Simulation summary

- Ni₅Pt₄Cu [C2/m]: r2SCAN Ni 3d PDOS at E_F (states/eV/Ni atom) 1.12, Pt 5d PDOS at E_F (states/eV/Pt atom) 0.50, Cu 3d PDOS at E_F (states/eV/Cu atom) 0.26
- BiGaAsO₆ [P3̄1c]: r2SCAN ħω_p (intraband, unscreened) 2.82 eV, minimum unscreened plasma energy over polarizations 2.52 eV, first (lowest) plasmon energy 18.49 eV, interband threshold energy E_ib 1.06 eV, solar absorptivity of the opaque material 74 %, visible light transmittance of a 10 nm film 70 %